Calculated properties

Formula; Case; Theory; Remark; Electron barrier with polarization pointing away from the electrode minus that with it pointing toward the electrode [eV]
shorted metal-ferroelectric-metal structure of Pca2_1 Hf0.5Zr0.5O2(001) with W(110) as top and bottom electrodes; 8 cation planes thick, ordered alloy, bcc W strained to fit the film, abrupt single-domain model, polarization counted from cubic fluorite, with 1/2 O removed and 1/2 N added for each outermost cation at its top interface, at the top electrode; LDA on r²SCAN+rVV10 geometries; "the same calculation in r2SCAN+rVV10 missed its lab check; includes any change in the interface's bonding"; 0.41
tetragonal P4mm PbTiO3(001) ferroelectric capacitor with Pt(001) electrodes under short-circuit boundary conditions; 17 cation planes thick, ending in TiO2, fcc Pt strained to fit the film, abrupt single-domain model, with Zr in place of all the outermost cations at its top interface, at the bottom electrode; RPBE on r²SCAN+rVV10 geometries; "the same calculation in r2SCAN+rVV10 missed its lab check; a band edge is near the Fermi level in r2SCAN+rVV10, so carriers may spill into the film; includes any change in the interface's bonding"; 0.51
a shorted capacitor of tetragonal (P4mm) BaTiO3 (001) between RuO2-ended SrRuO3(001) electrodes; 17 cation planes thick, ending in BaO, cubic perovskite SrRuO3 strained to fit the film, abrupt single-domain model, with Ca in place of all the outermost cations at its top interface, at the bottom electrode; TASK on r²SCAN+rVV10 geometries; "the same calculation in r2SCAN+rVV10 missed its lab check; sensitive to spin; a band edge is near the Fermi level in r2SCAN+rVV10, so carriers may spill into the film; includes any change in the interface's bonding"; 0.90
a shorted capacitor of polar (Pca21) Hf0.5Zr0.5O2 (111) between Ru(0001) electrodes; 6 cation planes thick, ordered alloy, hcp Ru strained to fit the film, abrupt single-domain model, polarization counted from cubic fluorite, with 1/2 F added for each outermost cation at its top interface, at the bottom electrode; PBEsol on r²SCAN+rVV10 geometries; "the same calculation in r2SCAN+rVV10 missed its lab check; includes any change in the interface's bonding"; -0.16